DFT results

We ran DFT (PBEsol) on rhombohedral ZrWTi2C4 (space group No. 166) and found that its cell parameter a is 3.110 Å, its lattice parameter c is 30.53 Å, its density ρ is 8.157 g/cm³, its average nearest-neighbor distance ⟨dNN⟩ is 2.182 Å, its distance from titanium to the closest atom in its first coordination shell is 2.163 Å and its longest center-to-vertex distance in the Ti coordination polyhedron is 2.187 Å.